Calculated properties

r²SCAN gives NaAg2Tl (Pmma) a G of 13 GPa and a Young's modulus E of 36 GPa.
GGA-PBEsol predicts that Ir2GaGe (Pmn2_1) has a volume per atom of 15 Å^3/atom.
r²SCAN+rVV10 gives In2AsP (P3m1) a magnetization M of 0.0 μB/atom.
r²SCAN+D4 gives GeSi2Sb (R-3m) a K0 of 37 GPa.
strained cells' stresses (r²SCAN) gives CsBaBiUO7 (Imma) (temperature: 900, bands: hse06, carriers: electrons, doping: 19) a longitudinal elastic stiffness given to AMSET of 165 GPa.
r²SCAN predicts that a Be2InGa3Sn2As8(101) slab (P2) has a γ_surf of 0.7 J/m2.
r²SCAN+DMFT at 600 K with no U on the anions, paramagnetic, at long wavelengths predicts that La7Mo7O30 (R-3) has a zero-frequency electronic refractive index n(0) within DMFT of 2.48.
r²SCAN gives CaIrSi (Pnma) a volume per atom of 18 Å^3/atom.
r²SCAN+rVV10 gives LiSb4Se4S4 (F-43m) (element: Sb) a site-to-site spread in ¹²¹Sb Mössbauer isomer shift (max − min) of 0.00 mm/s and a nuclear quadrupole coupling constant (NQCC) of ¹²¹Sb of 0.03 mm/s.
Experiment gives AlN (F-43m) a band gap of 5.34 eV (zincblende). an optimally tuned hybrid predicts that 3C-AlN has a calculated bandgap energy of 5.4 eV.
r²SCAN predicts that V2CH (P3m1) has a formation enthalpy of -0.5 eV atom⁻¹.
optB86b-vdW predicts that Re2B (P63/mmc) has a formation enthalpy of -0.2 eV atom⁻¹.